DFT results

[r2SCAN molecular dynamics] clean (100) surface of tungsten, one impact of a neutral 8 eV He atom, perpendicular impact on a slab at 0 K, lateral offsets of 1.18 Å from an uppermost W and 1.37 Å from W lying 1.5 Å below the top, depth positive below the highest host atom (remark: one trajectory, not a mean): projectile–nearest-atom separation at 0.7 fs = 3.48 Å, projectile–nearest-atom separation at 4 fs = 2.88 Å, projectile–nearest-atom separation at 7.3 fs = 2.30 Å, projectile–nearest-atom separation at 10.8 fs = 1.78 Å, projectile–nearest-atom separation at 14.6 fs = 1.44 Å, projectile–nearest-atom separation at 19.1 fs = 1.73 Å
[r2SCAN molecular dynamics] dimerized Si(100) (2×1) with a single F chemisorbed on every dimer atom, one impact of a neutral 25 eV Ar atom, incident along the normal, on a line that passes 1.31 Å from Si 2.5 Å below the top and 0.63 Å from Si 3.9 Å below the top, slab at 0 K, depths below the host's highest atom, negative above it (remark: one trajectory, not a mean): projectile–nearest-atom separation at 1.2 fs = 3.23 Å, projectile–nearest-atom separation at 7.1 fs = 2.77 Å, projectile–nearest-atom separation at 13 fs = 2.40 Å, projectile–nearest-atom separation at 19 fs = 2.19 Å, projectile–nearest-atom separation at 25.1 fs = 2.23 Å, projectile–nearest-atom separation at 31.3 fs = 2.51 Å